DFT results

r²SCAN gives lanthanum solute at the Σ5 (210)[001] coincidence-site-lattice symmetric tilt boundary in bcc molybdenum (A = 0.89 nm² per solute) (remark: only its sign was checked against measurements) a solute-induced change in the work of separation per solute atom in the Rice-Wang model, lowest-energy site on either fracture surface (negative = embrittling) of -3.42 eV and a change in work of separation per unit area (solute at its most stable site on either fracture surface) of -0.62 J/m2.
GGA-PBEsol predicts that vanadium solute at the Σ11[11̄0](113) symmetrical tilt grain boundary in face-centered cubic rhodium (A = 0.84 nm² per solute) (remark: only its sign in r2SCAN was checked against measurements) has a solute-induced change in the work of separation per solute atom in the Rice-Wang model, lowest-energy site on either fracture surface (negative = embrittling) of -0.08 eV.
r²SCAN gives Ge impurity in the Σ17 (410)/[001] symmetrical tilt grain boundary of fcc Cu (A = 0.79 nm² per solute) (remark: only its sign was checked against measurements) a Rice-Wang ΔW_sep per solute, no solute migration to a better surface site after cleavage (< 0 embrittling) of -0.50 eV and a change in work of separation per unit area (solute left in its as-cleaved position) of -0.10 J/m2.
GGA-PBEsol gives interfacial Ru in the Rh(111)/N-TiN(111) coincidence interface (N-terminated TiN) (A = 1.00 nm² per solute, coincidence lattice of 16:13 surface meshes, azimuthal rotation 13.9°, TiN strained by -0.4% and -0.4%) (remark: the same calculation in r2SCAN missed its lab check; an idealized interface, with no sites tried inside the TiN) a Rice-Wang change in cleavage work per impurity atom (negative when embrittling), impurity left on the Rh side of the cleaved interface of 0.02 eV.
RPBE predicts that W substituting for Al at the Σ5 (310)[001] symmetric tilt grain boundary in θ-CuAl₂ (A = 0.91 nm² per solute) (remark: not checked against measurements) has a Rice-Wang ΔW_sep per solute, no solute migration to a better surface site after cleavage (< 0 embrittling) of 0.90 eV.
GGA-PBEsol predicts that Ar dopant at the coincident-lattice interphase boundary between Cu(111) and body-centred cubic Ta(110) (solute coverage 1 atom per 0.78 nm², 14:10 coincidence cell, 10.2° rotation, Ta strained 3.1% and -2.7%) (remark: the same calculation in r2SCAN missed its lab check; an idealized interface, with no sites tried inside the Ta; the conductor would break within itself first) has a Rice-Wang change in cleavage work per impurity atom (negative when embrittling), impurity left on the Cu side of the cleaved interface of -5.32 eV.
RPBE predicts that H interstitial at the (101̄2) twin boundary in WC-type TaN (A = 0.69 nm² per solute) (remark: not checked against measurements) has a solute-induced change in the work of separation per solute atom in the Rice-Wang model, lowest-energy site on either fracture surface (negative = embrittling) of -1.10 eV.
RPBE gives Ta solute atom in the Σ9 (114)/[11̄0] symmetric tilt GB of face-centred cubic Ir (A = 1.25 nm² per solute) (remark: only its sign in r2SCAN was checked against measurements; the parted cell's thin grains changed as it relaxed) a Rice-Wang ΔW_sep per solute, no solute migration to a better surface site after cleavage (< 0 embrittling) of 0.71 eV.